Calculated properties

r2SCAN+rVV10 predicts that the V_{As}^{0} defect (site 4 of 5) in GaIn5NAs5 (P1, triclinic) (24 atoms per supercell, pure elements as reference) has an E_f of 2.4 eV.
MACE-MPA-0 (machine-learned potential) gives the O_{i}^{0} defect in Ga2Zn2Ca2Ba (R-3m, rhombohedral) (28 atoms per supercell, pure elements as reference) an E_f of -5.0 eV.
LDA predicts that the Ga_{Cu}^{0} defect (site 1 of 4) in GaCu4Te5 (Cm, monoclinic) (30 atoms per supercell, pure elements as reference) (remark: doubtful: it includes the strain energy of another functional's geometry) has an E_f of -0.9 eV.
MACE-MPA-0 (machine-learned potential) gives the Ti_{Al}^{0} defect in Al3Co2Ti3 (P-62m, hexagonal) (24 atoms per supercell, pure elements as reference) an E_f of 1.0 eV.